formula, case, method, longest C-O bond length within the adsorbate [Å]
acetylacetonate species Ir(C2H4)(acac) adsorbed on the (100) face of iridium, acac: acetylacetonate, rev-vdW-DF2, 1.39